Computed values

tetragonal HfMnPt2 intermetallic (space group No. 123) by DFT-r2SCAN => volume per atom 17 Å3/atom
triclinic La7Nb3W4O30 (lanthanum niobium tungsten oxide) (space group No. 2) by DFT-r2SCAN => volume per atom 13 Å3/atom
hexagonal Hf6IrAl2 intermetallic (space group No. 189) by DFT-r2SCAN => volume per atom 20 Å3/atom
cubic Y2Pd6B (yttrium palladium boride) (space group No. 225) by DFT-r2SCAN => volume per atom 16 Å3/atom
Sc2Nb4In3C3 (space group C2/c) by DFT-r2SCAN => volume per atom 17 Å3/atom
orthorhombic Sc6Zn2Ga intermetallic (space group No. 71) by DFT-r2SCAN => volume per atom 21 Å3/atom
hexagonal Cs5RbBi2 intermetallic (space group No. 187) by r²SCAN+rVV10 => volume per atom 55 Å3/atom
hexagonal Zr3Pt2CuAl3 intermetallic (space group No. 189) by DFT-r2SCAN => volume per atom 17 Å3/atom